Simulation summary

When the reaction MoO2(acac)2 → MoO(acac)2* + O* (MoO2(acac)2 = bis(acetylacetonato)dioxomolybdenum) at a full inhibitor layer of acetic acid (bound by AcOH → C2H3O2* + ½ H2; 7.4 per nm²) on bare W(110) (1.48 nm² cell) is calculated with optB88-vdW//r2SCAN+rVV10 (remark: not checked against measurements; from a constrained structure, not a true saddle; the inhibitors move aside, over an unknown barrier), the saddle-point energy relative to the isolated reactants is 3.75 eV, the reaction barrier from the adsorbed state is 4.76 eV and the transition-state energy difference between the inhibited and uninhibited surfaces (inhibited − uninhibited, each at its best site) is 9.21 eV.
When the reaction O-H* + Y(MeCp)3 → O-Y(MeCp)2* + MeCpH (Y(MeCp)3 = tris(methylcyclopentadienyl)yttrium) at a full inhibitor layer of butanethiol (bound by BuSH + OH* → C4H9S* + H2O; 3.3 per nm²), less one molecule per cell, on a-HfO₂ slab with 6.7 surface OH per nm² (slab cell with a surface area of 1.19 nm²) is calculated with r2SCAN+rVV10 (remark: not checked against measurements; one patch of a glass that a learned potential made), the ΔE_rxn (separated reactants → adsorbed products) is -1.17 eV.